Calculated properties

Calculations on Na2CdTiO4 (I-4) with r²SCAN yield an average high-frequency dielectric constant of 3.157, a mean long-wavelength refractive index of 1.777 and a Δn (n_e − n_o) of 0.066.